Computed values

formula & symmetry & theory & result & experiment \\
\hline
intermetallic YTaSn & P4/nmm & r²SCAN & Sn 5p electron count per atom (filled states) 3.1; barycentre of the filled part of the Sn 5p band referenced to the Fermi energy -2.64 eV & - \\
copper niobate & C2/m & r²SCAN & calculated band gap E$_g$ 1.15 eV & CuNb2O6 (phase not stated): band gap = 1.9 eV \\
intermetallic Sr$_3$Ga$_4$ & Immm & r²SCAN & Im ε$_{inter}$ at ħω = 3 eV 9.9; Im ε$_{inter}$ at ħω = 5 eV 5.9 & - \\
yttrium gallium selenide Y$_6$GaSe$_4$ & Cmcm & r²SCAN+rVV10 & electronic density of states at the Fermi level N(E$_F$) 0.52 per eV per atom & - \\
yttrium palladium telluride Y$_3$PdTe$_2$ & C2/m & r²SCAN+rVV10 & Te 5p electron count per atom (filled states) 4.6; barycentre of the filled part of the Te 5p band referenced to the Fermi energy -3.94 eV & - \\
CeAgAsO & P4/nmm & r²SCAN & closest Ce–O contact distance 2.35 Å; closest Ag–As contact distance 2.71 Å & - \\
intermetallic Rh$_2$Pd$_4$Pt$_5$ & C2/m & r²SCAN & Rh 4d contribution to N(E$_F$) in states per eV per Rh atom 1.36; Pd 4d contribution to N(E$_F$) in states per eV per Pd atom 0.90; Pt 5d contribution to N(E$_F$) in states per eV per Pt atom 1.08 & - \\
LuNi5Sn & Pnma & r²SCAN & Sn 5s electron count per atom (filled states) 1.4; barycentre of the filled part of the Sn 5s band referenced to the Fermi energy -8.63 eV; Sn 5p electron count per atom (filled states) 3.0; barycentre of the filled part of the Sn 5p band referenced to the Fermi energy -4.13 eV & - \\
potassium thallium neptunium selenide K$_2$TlNpSe$_4$ & P2/m & r²SCAN+rVV10 & formation energy from the elements -1.27 eV per atom & - \\
CaYON & P4/mmm & r²SCAN shifted to the HSE06 gap & refractive index for 589 nm light polarised normal to the c axis 2.76; c-axis refractive index at 589 nm 2.33 & - \\
lanthanum titanium sulfide LaTiS$_3$ & Pnma & r²SCAN & electron band mass 1.10 m0 & - \\
BaZn(SeO$_3$)$_2$ & P2$_1$/c & r²SCAN & single-crystal elastic constant C44 16.8 GPa; single-crystal elastic constant C55 23.1 GPa; single-crystal elastic constant C66 16.3 GPa; single-crystal elastic constant C15 -2.9 GPa; single-crystal elastic constant C25 -5.2 GPa; single-crystal elastic constant C35 -1.2 GPa & - \\
intermetallic Mg$_3$Pd$_2$Zn$_3$ & Cmcm & r²SCAN & worst-axis ρ$_{0λ}$ 12.7 ×10⁻¹⁶ Ω m² & - \\
titanium chromium carbide TiCrC & P$\bar{6}$2m & r²SCAN & Cr quadrupolar coupling magnitude 10.3 MHz; highest-frequency Cr NQR line 5.14 MHz & - \\
TaMoSe$_2$S$_2$ & P$\bar{6}$m2 & r²SCAN+rVV10 & shear modulus μ 32.0 GPa; elastic modulus 79.9 GPa; ν 0.25; ρ 6.87 g/cm^3; bulk modulus under hydrostatic loading 40.2 GPa; A^U 5.7 & - \\
intermetallic V$_2$Ga & Cmcm & r²SCAN & worst-axis ρ$_{0λ}$ 23.2 ×10⁻¹⁶ Ω m² & - \\
(H$_3$O)$_2$C$_2$O$_2$N$_8$ & C2/m & HSE06 & calculated band gap E$_g$ 4.24 eV & - \\
thallium barium plutonium chloride TlBaPuCl$_6$ & Cc & r²SCAN+U & mean Bader atomic volume of thallium 30.1 Å³; mean Bader atomic volume of barium 28.2 Å³; mean Bader atomic volume of plutonium 21.1 Å³; mean Bader atomic volume of chlorine 31.5 Å³ & - \\
strontium palladium silver antimonide SrPdAgSb$_2$ & P4/nmm & r²SCAN & average volume per atom 24.7 Å³/atom & - \\
rubidium praseodymium neodymium telluride Rb$_3$PrNd$_2$Te$_6$ & C2/m & r²SCAN+rVV10 & density-of-states mass of conduction electrons 1.3 m0; effective density of states at the conduction band edge at 300 K 3.7e+19 cm^-3; energy offset of the second conduction band from the first 0.21 eV; effective hole mass 0.55 m0; hole density-of-states effective mass 1.1 m0; effective valence band density of states (300 K) 2.8e+19 cm^-3 & - \\
intermetallic NdTl & Pm$\bar{3}$m & r²SCAN & plasma frequency ω$_p$ 3.57 eV; rms electron group velocity at E$_F$ 4.76 ×10⁵ m/s; ρ$_{0λ}$ product 26.5 ×10⁻¹⁶ Ω m² & - \\
Sr$_2$CuO$_2$(CO$_3$) & I4/m & r²SCAN & E$_{hull}$ 23 meV/atom; cohesive energy per atom 5.46 eV per atom; ρ 4.81 g/cm^3 & - \\
Ce1 I6 Na1 Tl2 & R3 & r²SCAN+U & separation of the two highest valence bands in the VBM spin channel 0.32 eV; absolute energy difference between the majority- and minority-spin VBMs 0.32 eV & - \\
BaSrZn2In2 & P-3m1 & r²SCAN & spectral width of the indefinite-permittivity range 0.00 eV; avg. Im ε$_{inter}$ for λ from 800 to 2500 nm 29 & - \\
iron uranium iodide FeUI$_6$ & C2/m & r²SCAN+U+rVV10 & closest Fe–I contact distance 2.86 Å; closest U–I contact distance 2.99 Å & - \\
intermetallic Y$_2$HfPt$_9$ & P4/mmm & r²SCAN & Re ε$_r$ at 633 nm wavelength 26; Im(ε) at 633 nm 28 & - \\
SrZnFe(PO$_4$)$_2$ & P$\bar{1}$ & r²SCAN+U & closest P–O contact distance 1.51 Å; closest Zn–O contact distance 1.93 Å; closest Fe–O contact distance 2.02 Å; closest Sr–O contact distance 2.53 Å & - \\
intermetallic Ti$_3$VGa$_2$ & Cmmm & r²SCAN & Re ε$_r$ at 633 nm wavelength 3.7; Im(ε) at 633 nm 23 & - \\
Nb$_2$BC & Cmcm & r²SCAN & Re ε$_r$ at 633 nm wavelength 11; Im(ε) at 633 nm 20 & - \\
intermetallic LiNpRh$_2$ & P4/mmm & r²SCAN & density of states at the Fermi energy including spin-orbit interaction 0.62 per eV per atom & - \\
lithium technetium oxide Li$_4$TcO$_4$ & P$\bar{1}$ & r²SCAN & average technetium spin moment with its induced spin polarisation included 2.16 μB & - \\
lithium plutonium fluoride LiPu$_2$F$_8$ & C2/m & r²SCAN & formation energy from the elements -3.86 eV per atom & - \\